DFT results

tetragonal Mn<sub>2</sub>Sb (space group No. 129), (100)-oriented surface, 3.9 Å thick
functional: PBEsol
remark: not the ground state
vacuum work function: 4.22 eV

LiMgN (space group Pnma), neutral Mg vacancy, 24-atom cell
functional: PBEsol+D3(BJ)
cell spin magnetic moment: 1.972 Bohr magnetons
maximum atom-resolved spin moment: 0.376 Bohr magnetons

C49 TiSi<sub>2</sub>, (001)-oriented surface, 8.9 Å thick
functional: BLYP
remark: doubtful: it includes the strain energy of another functional's geometry
surface energy per unit area: 1.02 J m-2

hexagonal AgMg<sub>2</sub> (space group No. 194)
functional: r2SCAN
E<sub>f</sub>: 0.20 eV atom⁻¹

TaCsTe3 (10-10) (space group P63/mmc), 6.9 Å thick film
functional: r2SCAN
remark: doubtful: it includes the strain energy of another functional's geometry
surface energy per unit area: 0.09 J m-2

tetragonal Li<sub>3</sub>AgCl<sub>3</sub>Br (space group No. 107)
functional: PBE
C13: 21.81 GPa
C33: 24.87 GPa
C44: 11.28 GPa

Be3Ti (space group C2/m), neutral Be vacancy (site 2 of 3), 36-atom cell, Be-rich
functional: r²SCAN+rVV10
remark: doubtful: it includes the strain energy of another functional's geometry
defect formation enthalpy ΔH<sub>f</sub>: 1.64 eV

monoclinic MoPt<sub>3</sub>SSe<sub>4</sub>Te<sub>3</sub> (space group No. 6)
functional: HSE06
calculated VBM–CBM gap: 0.00 eV

trigonal InAlPAs (space group No. 156), (11-20)-oriented surface, 4.1 Å thick
functional: PBEsol
E<sub>vac</sub> − E<sub>CBM</sub>: 3.76 eV

orthorhombic PdNiGeSi (space group No. 31), (100)-oriented surface, 5.2 Å thick
functional: PBE
vacuum work function: 4.28 eV

rhombohedral Cd<sub>2</sub>SSe (space group No. 166), (11-20)-oriented surface, 7.8 Å thick
functional: PBEsol
surface energy per unit area: 0.57 J m-2

Ge2Si3O10 (space group C2), neutral Ge vacancy, 30-atom cell
functional: PBE0@PBE
calculated largest eigenvalue gap in the neighborhood of the Fermi level: 6.025 eV
calculated E<sub>LUMO</sub> − E<sub>HOMO</sub>: 6.025 eV

AlB2-type TaB2 (space group P6/mmm), neutral B interstitial, 24-atom cell
functional: r2SCAN
mean density of states in a window of roughly ±0.4 eV centred on E<sub>F</sub>: 0.251 states/eV per atom

monoclinic HfZrO<sub>4</sub> (space group No. 14), (001)-oriented surface, 5.4 Å thick
functional: LDA
calculated VBM–CBM gap: 3.38 eV

rhombohedral RuMo (space group No. 166), (11-20)-oriented surface, 9.7 Å thick
functional: PET-OMat-S (machine-learned potential)
surface energy per unit area: 2.47 J m-2

orthorhombic ZrO<sub>2</sub> (space group No. 29), (100)-oriented surface, 5.3 Å thick
functional: HSE06@PBE
IP: 8.53 eV

tetragonal RuCoAl (space group No. 107), (100)-oriented surface, 7.1 Å thick
functional: PBE
remark: doubtful: it includes the strain energy of another functional's geometry
surface energy per unit area: 2.55 J m-2

cubic PdAu (space group No. 221)
functional: PBE
volume: 16.7 A^3/atom

monoclinic Ni<sub>3</sub>PdSi<sub>4</sub> (space group No. 6)
functional: PBE
mean density of states in a window of roughly ±0.4 eV centred on E<sub>F</sub>: 0.304 states/eV per atom

CdMgZn2O4 (space group Pm)
functional: r2SCAN
harmonic average of the effective mass of holes over crystal directions: 0.722 m0

cuprite (Cu<sub>2</sub>O), (111)-oriented surface, 4.9 Å thick
functional: PBEsol+U
remark: doubtful: it includes the strain energy of another functional's geometry
surface energy per unit area: 0.98 J m-2

hexagonal GeO<sub>2</sub> (space group No. 194)
functional: rSCAN
remark: doubtful: it includes the strain energy of another functional's geometry
E<sub>f</sub>: -1.61 eV atom⁻¹
measured: GeO2 (phase not stated): formation enthalpy = -580 kJ/mol (298 K)

BiSb<sub>3</sub>Se<sub>4</sub>Te<sub>2</sub>, neutral selenium vacancy (site 1 of 4) in a sheet, 20 atoms per supercell
functional: PBEsol
E<sub>vac</sub> − E<sub>CBM</sub>: 4.59 eV

trigonal Pb<sub>3</sub>Si<sub>2</sub>GeC<sub>6</sub> (space group No. 157)
functional: PBE
electron band mass: 0.10 m0